a (1 1 0)-oriented ScTaMnCo surface (P4mm) (6.5 Å thick film) was studied in r²SCAN (remark: doubtful), where its E_vac − E_F equals 4.2 eV.
The (110) surface of B2 KCl (Pm-3m) (8.1 Å film) was studied in PBE, where its valence band maximum below the vacuum level equals 5.5 eV. When KCl (phase not stated) is measured, the ionisation energy is 8.6 eV (valence band below vacuum level, electron absorption).
ordered AlP0.25As0.75 (Amm2) was studied in PBEsol, where its harmonic average of the effective mass of holes over crystal directions equals 0.256 mₑ, its G_H equals 40.97 GPa, its aggregate Young's modulus Y (VRH) equals 104.2 GPa, its highest zone-center phonon frequency of the computed cell equals 400.0 1/cm, its VRH Poisson's ratio equals 0.271 and its theoretical Vickers hardness (H_v, empirical model) equals 6.187 GPa.
a (0001)-oriented Mn3Sn surface (P63/mmc) (8.5 Å thick film) was studied in PBE, where its magnetization M equals 1.6 μ_B/atom.